According to r2SCAN, Y₂TiNi₄Ge₃ (yttrium titanium nickel germanide) (#115) has a volume of 16 Å³/atom.
According to r2SCAN+U, Mn₂Ti₃V(PO₄)₆ (#1) has a volume of 12 Å³/atom.
According to r2SCAN, Sr₂CaF₇ (strontium calcium fluoride) (#12) has a volume of 14 Å³/atom.
At the r2SCAN level, Ge(SO₃)₂ (#14) shows a volume of 13 Å³/atom.
At the r2SCAN level, Fe₂Pt₃Au intermetallic (#123) shows a volume of 15 Å³/atom.
At the r2SCAN level, Li₂HgGeF₈ (#12) shows a volume of 12 Å³/atom.
According to r2SCAN, Ti4In3 (P6/mmm) has a volume of 19 Å³/atom.
According to r2SCAN, Li₂InAsS₄ (#74) has a volume of 18 Å³/atom.
At the r2SCAN level, ScCo3C (Pm-3m) shows a volume of 11 Å³/atom.
According to r2SCAN, La₂NbIr₃Ge₄ (lanthanum niobium iridium germanide) (#115) has a volume of 19 Å³/atom.
According to r2SCAN, TaW₇ intermetallic (#166) has a volume of 16 Å³/atom.
According to r2SCAN, Mg₃Pt₂AuGa₃ intermetallic (#189) has a volume of 17 Å³/atom.